[r²SCAN] near-interface V_O, SiO2 on the polar faces of Al0.25Ga0.75N, 5.9 Å into the amorphous SiO2 from interface 1, the metal face, (0001), of Al0.25Ga0.75N against SiO2, total charge 0, reaction: among the atoms of Si-Si + H2, a step that breaks H-H and forms Si-H and Si-H (remark: one path at one site in one model; a more direct path may be much lower; may include a change elsewhere in the stack; not checked against measurements): energy of the transition state relative to the neutral site alone and H2 in the gas = 1.74 eV
[HSE] an O vacancy near the interface of orthorhombic HfO2(100) on amorphous SiO2, 1.8 Å into the orthorhombic HfO2 from interface 1, total charge 0, reaction: the O vacancy + H2 → 2 H on its cations (remark: one path at one site in one model; an end point may not be fully relaxed; more than one step, with one saddle converged; not checked against measurements): energy of the transition state relative to the neutral site alone and H2 in the gas = 0.60 eV
[HSE] regular Zr-O bond near the a-ZrO2/a-Al2O3 interface, 1.3 Å into the amorphous ZrO2 from interface 1, total charge 0, reaction: Zr-O + H2 → Zr-H + H-O (remark: one path at one site in one model; an end point may not be fully relaxed; more than one step, with one saddle converged; not checked against measurements): energy of the transition state relative to the neutral site alone and H2 in the gas = 1.60 eV
[r2SCAN+rVV10] near-interface V_O for SiO2 on polar 4H-SiC faces, model 3, 0.7 Å into the amorphous SiO2 from interface 1, the Si face, (0001), of 4H-SiC against SiO2, total charge 0, reaction: among the atoms of Si-Si + H2, a step that breaks H-H and forms Si-H and Si-H (remark: one path at one site in one model; a more direct path may be much lower; not checked against measurements): energy of the transition state relative to the neutral site alone and H2 in the gas = 1.13 eV
[HISS] V_O near the Al2SiO5/GaN(0001) interface, 1.1 Å into the amorphous Al2SiO5 from interface 2, the N face, (000-1), of GaN against Al2SiO5, total charge 0, reaction: among the atoms of the O vacancy + H2, a step that breaks Al-Si and H-H and forms Al-H, Al-H, Al-H, O-Si and Si-H (remark: one path at one site in one model; a more direct path may be much lower; not checked against measurements): energy of the transition state relative to the neutral site alone and H2 in the gas = 2.22 eV